DFT results

* Mg4Ag3Bi (#123): PBEsol lowest principal resistivity ρ_min at 300 K (phonon scattering only) 9.55 μΩ·cm, ρ_max/ρ_min over crystal directions 2.22, phonon-limited electrical resistivity at 77 K from the Ziman formula 2.57 μΩ·cm, relative temperature coefficient of the electron-phonon resistivity, d(ln ρ)/dT, at 300 K 0.34 % per K, Drude scattering time τ at 300 K 10.3 fs, Drude plasma frequency ω_p from PBEsol 6.37 eV
* YbCu2Ge2 (#139): r²SCAN lowest principal resistivity ρ_min at 300 K (phonon scattering only) 7.85 μΩ·cm, ρ_max/ρ_min over crystal directions 1.47, electrical resistivity due to phonon scattering at 77 K, calculated with Ziman's formula and the r2SCAN functional 1.78 μΩ·cm, phonon-limited temperature coefficient of resistivity α (r2SCAN, 300 K) 0.356 % per K, Drude relaxation time at 300 K (r2SCAN) 20.3 fs, ħω_p (r²SCAN) 4.91 eV
* Pt2CuIn (#123): PBEsol lowest principal resistivity ρ_min at 300 K (phonon scattering only) 3.43 μΩ·cm, ρ_max/ρ_min over crystal directions 1.27, phonon-limited electrical resistivity at 77 K from the Ziman formula 0.79 μΩ·cm, relative temperature coefficient of the electron-phonon resistivity, d(ln ρ)/dT, at 300 K 0.35 % per K, Drude scattering time τ at 300 K 31.3 fs, Drude plasma frequency ω_p from PBEsol 6.26 eV
* ScBeSi (P63/mmc): r²SCAN lowest principal resistivity ρ_min at 300 K (phonon scattering only) 13.08 μΩ·cm, ρ_max/ρ_min over crystal directions 1.36, electrical resistivity due to phonon scattering at 77 K, calculated with Ziman's formula and the r2SCAN functional 0.92 μΩ·cm, phonon-limited temperature coefficient of resistivity α (r2SCAN, 300 K) 0.432 % per K, Drude relaxation time at 300 K (r2SCAN) 15.1 fs, ħω_p (r²SCAN) 4.75 eV
* Ca2Cu2I (R-3m): PBEsol lowest principal resistivity ρ_min at 300 K (phonon scattering only) 15.54 μΩ·cm, ρ_max/ρ_min over crystal directions 10.78, phonon-limited electrical resistivity at 77 K from the Ziman formula 4.24 μΩ·cm, relative temperature coefficient of the electron-phonon resistivity, d(ln ρ)/dT, at 300 K 0.35 % per K, Drude scattering time τ at 300 K 14.2 fs, Drude plasma frequency ω_p from PBEsol 3.94 eV
* PtTe2 (#164): r²SCAN lowest principal resistivity ρ_min at 300 K (phonon scattering only) 32.96 μΩ·cm
* Ti2Ge2SbTe (#99): PBEsol lowest principal resistivity ρ_min at 300 K (phonon scattering only) 21.97 μΩ·cm, ρ_max/ρ_min over crystal directions 5.88, phonon-limited electrical resistivity at 77 K from the Ziman formula 4.30 μΩ·cm, relative temperature coefficient of the electron-phonon resistivity, d(ln ρ)/dT, at 300 K 0.37 % per K, Drude scattering time τ at 300 K 17.6 fs, Drude plasma frequency ω_p from PBEsol 3.02 eV
* Sc2TcZn (P4/mmm): r²SCAN lowest principal resistivity ρ_min at 300 K (phonon scattering only) 24.30 μΩ·cm, ρ_max/ρ_min over crystal directions 1.34, electrical resistivity due to phonon scattering at 77 K, calculated with Ziman's formula and the r2SCAN functional 5.12 μΩ·cm, phonon-limited temperature coefficient of resistivity α (r2SCAN, 300 K) 0.357 % per K, Drude relaxation time at 300 K (r2SCAN) 5.9 fs, ħω_p (r²SCAN) 5.33 eV
* Ba3Ir4Ge4 (#217): PBEsol lowest principal resistivity ρ_min at 300 K (phonon scattering only) 68.47 μΩ·cm, ρ_max/ρ_min over crystal directions 1.00, phonon-limited electrical resistivity at 77 K from the Ziman formula 13.06 μΩ·cm, relative temperature coefficient of the electron-phonon resistivity, d(ln ρ)/dT, at 300 K 0.35 % per K, Drude scattering time τ at 300 K 8.1 fs, Drude plasma frequency ω_p from PBEsol 2.98 eV
* NiTe (#160): PBEsol lowest principal resistivity ρ_min at 300 K (phonon scattering only) 13.03 μΩ·cm, ρ_max/ρ_min over crystal directions 3.24, phonon-limited electrical resistivity at 77 K from the Ziman formula 4.22 μΩ·cm, relative temperature coefficient of the electron-phonon resistivity, d(ln ρ)/dT, at 300 K 0.36 % per K, Drude scattering time τ at 300 K 14.0 fs, Drude plasma frequency ω_p from PBEsol 3.80 eV
* Na2Ca2N (P-3m1): PBEsol lowest principal resistivity ρ_min at 300 K (phonon scattering only) 5.18 μΩ·cm, ρ_max/ρ_min over crystal directions 26.29, line resistivity at 8 nm linewidth and 300 K (square cross-section) 17.4 μΩ·cm
* Hf2TcAl (Fm-3m): PBEsol lowest principal resistivity ρ_min at 300 K (phonon scattering only) 40.62 μΩ·cm, ρ_max/ρ_min over crystal directions 1.00, phonon-limited electrical resistivity at 77 K from the Ziman formula 6.81 μΩ·cm, relative temperature coefficient of the electron-phonon resistivity, d(ln ρ)/dT, at 300 K 0.36 % per K, Drude scattering time τ at 300 K 13.0 fs, Drude plasma frequency ω_p from PBEsol 3.05 eV
* LaCoIn5 (#123): PBEsol lowest principal resistivity ρ_min at 300 K (phonon scattering only) 12.08 μΩ·cm, ρ_max/ρ_min over crystal directions 1.66, phonon-limited electrical resistivity at 77 K from the Ziman formula 2.63 μΩ·cm, relative temperature coefficient of the electron-phonon resistivity, d(ln ρ)/dT, at 300 K 0.35 % per K, Drude scattering time τ at 300 K 19.4 fs, Drude plasma frequency ω_p from PBEsol 4.25 eV
* HfTe (#129): r²SCAN lowest principal resistivity ρ_min at 300 K (phonon scattering only) 69.51 μΩ·cm, ρ_max/ρ_min over crystal directions 2.14, electrical resistivity due to phonon scattering at 77 K, calculated with Ziman's formula and the r2SCAN functional 17.14 μΩ·cm, phonon-limited temperature coefficient of resistivity α (r2SCAN, 300 K) 0.35 % per K, Drude relaxation time at 300 K (r2SCAN) 9.0 fs, ħω_p (r²SCAN) 2.53 eV
* SrZnSi (#194): PBEsol lowest principal resistivity ρ_min at 300 K (phonon scattering only) 42.73 μΩ·cm, ρ_max/ρ_min over crystal directions 3.99, phonon-limited electrical resistivity at 77 K from the Ziman formula 8.33 μΩ·cm, relative temperature coefficient of the electron-phonon resistivity, d(ln ρ)/dT, at 300 K 0.369 % per K, Drude scattering time τ at 300 K 18.0 fs, Drude plasma frequency ω_p from PBEsol 2.19 eV
* RhTe2 (#12): r²SCAN lowest principal resistivity ρ_min at 300 K (phonon scattering only) 18.37 μΩ·cm, ρ_max/ρ_min over crystal directions 6.05, electrical resistivity due to phonon scattering at 77 K, calculated with Ziman's formula and the r2SCAN functional 4.64 μΩ·cm, phonon-limited temperature coefficient of resistivity α (r2SCAN, 300 K) 0.356 % per K, Drude relaxation time at 300 K (r2SCAN) 32.9 fs, ħω_p (r²SCAN) 2.33 eV